Computed values

Br₂SeSr₂ [#166] | rVV10 | me* 0.64 m_0
Ba4As2S [Fd-3m] | r2SCAN+D3(BJ) | me* 0.43 m_0